First-principles data

Task: estimate the r2SCAN+rVV10 on rev-vdW-DF2 geometries result for an ordered monolayer of the carboxylic acid C5H10O2 (R-COOH → RCOO* + ½ H2, R = butyl) on adsorbate-free Ir(111) surface (1-molecule cell, 5.24 molecules/nm²) (remark: not checked against measurements).
Answer: work function of the bare surface 5.64 eV